First-principles data

## Ni2Si (dinickel silicide) [#62], disorder due to antisite defects, chemical long-range order 0.74 on a scale from 0 for random to 1 for ordered
PBEsol results
remark: a cell changed shape, which a film might not allow
typical d_NN(Si–Si): 2.59 angstrom
typical shortest Si–Ni distance for each Si atom: 2.29 angstrom
typical d_NN(Ni–Ni): 2.44 angstrom